Simulation summary

bismuth magnesium titanate (Bi2MgTiO6) (P2_1/c, no. 14) was studied in r2SCAN+rVV10, where its formation energy equals -2.31 eV per atom.